Simulation summary

Calculations on fluorine diffusing interstitially in orthorhombic TiSi₂ (Fddd) (cell axes in order of increasing length a, b, c) with r2SCAN+rVV10 on rescaled r2SCAN geometries (remark: not checked against measurements; by separate channels that join only at a higher energy) yield a migration barrier for diffusion within the (010) plane (without zero-point energy) of 0.33 eV and a migration barrier for diffusion within the (010) plane (with zero-point energy from r2SCAN) of 0.33 eV.